Calculated properties

frohbergite (iron ditelluride), (0 1 0)-oriented surface, 15.4 Å film by DFT-PBEsol (remark: doubtful) => density of states within about 0.2 eV of the Fermi level 0.651 states/eV per atom
Li₄Ag₈ZnGa₃ (Pm3̄m, No. 221) by DFT-PBE (remark: doubtful: the k-mesh, or the interpolation on it, may be too coarse) => density of states within about 0.4 eV of the Fermi level 0.227 states/eV per atom